[PBEsol] 6H-carborundum (P6₃mc), (0001)-plane biaxial strain: +0.8%: computed band gap Eg = 1.88 eV; vs measured: unstrained SiC (6H, P63mc): band gap 3.03 eV